Simulation summary

low-density non-crystalline InGaZnO4 (mass density 5.53 g/cm³), Ga atom (bonded to 4 O; 2.60 Å from the defect) at interstitial H (charge -1; as H on metal; nearest metals Ga at 1.5 Å, Ga at 2.5 Å, Ga at 2.6 Å, Zn at 3.2 Å and Ga at 3.4 Å) by LAK on r2SCAN geometries (remark: such values missed their lab check; a learned potential made the glass; usually not the lowest form at this charge; includes a lasting rearrangement of the glass) -> ⁷¹Ga NMR quadrupolar coupling parameter C_Q -9.7 MHz
non-crystalline In-Ga oxide of metal composition In:Ga = 1:1, Ga atom (bonded to 4 O; to 5 O without the defect; 3.56 Å from the defect) at an O vacancy holding one H (charge +1; as H on metal; the missing O was bonded to 2 In and 1 Ga; nearest metals Ga at 1.7 Å, In at 2.1 Å, In at 2.8 Å, Ga at 3.1 Å and Ga at 3.2 Å) by HSE06 on r2SCAN geometries (remark: such values missed their lab check; a learned potential made the glass) -> ⁷¹Ga NMR quadrupolar coupling parameter C_Q -18.8 MHz
a-In–Ga–Zn–O with cation ratio In:Ga:Zn = 1:1:4, Ga atom (neighbours O at 1.83, 1.86 and 1.92 Å; H at 1.56 Å; nearest metal Zn at 2.85 Å; 1.56 Å from the defect) at interstitial H (charge -1; as H on metal; nearest metals Ga at 1.6 Å, Zn at 2.6 Å, Zn at 2.9 Å, Zn at 3.0 Å and Zn at 3.0 Å) by r²SCAN (remark: such values missed their lab check; a learned potential made the glass; usually not the lowest form at this charge) -> ⁷¹Ga NMR quadrupolar coupling parameter C_Q 21.8 MHz, EFG asymmetry parameter η 0.67
a-In–Ga–Zn–O with cation ratio In:Ga:Zn = 2:2:1, Ga atom (bonded to 6 O at 1.88 to 2.16 Å), melt-quench model no. 5, without defects by r2SCAN with semicore states (remark: such values missed their lab check; a learned potential made the glass) -> ⁷¹Ga NMR quadrupolar coupling parameter C_Q -26.1 MHz